crystal  case  functional  remark  log10 S at 250 °C (S being the uptake rate on bare Si divided by that on HfO₂)  log10 S at 400 °C (S being the uptake rate on bare Si divided by that on HfO₂)  log10 S at 550 °C (S being the uptake rate on bare Si divided by that on HfO₂)
bare (100)-oriented Si substrate with p(2×2)-ordered buckled dimers vs. an a-HfO₂ substrate with 6.7 surface OH groups/nm²  initial uptake of SnCl4 with no inhibitor, precursor at 10 Pa  transition-state theory on optB88-vdW//r²SCAN+rVV10 (no better than guessing on published processes)  r2SCAN+rVV10 missed its lab check on sticking probabilities; first steps on ideal surfaces, not a film's selectivity; one patch of a glass that a learned potential made; this approach missed its lab check on selectivity; uptake on HfO2 may be too high; uptake on bare Si may be too high  0.0  0.3  0.8